Calculated properties

According to r²SCAN, regular C-C bond + 2 H, SiO2 on polar 4H-SiC faces, model 4 (in the 4H-SiC, 1.1 Å away from interface 1 with SiO2, Si face (0001)) (remark: one site in one model; a metastable level in HSE06; the passivant doesn't stay bonded at the defect; its depth differs with its charge; the same calculation in HSE06 missed its lab check) has a (+2/+1) charge transition level above the VBM of 4H-SiC of 0.52 eV.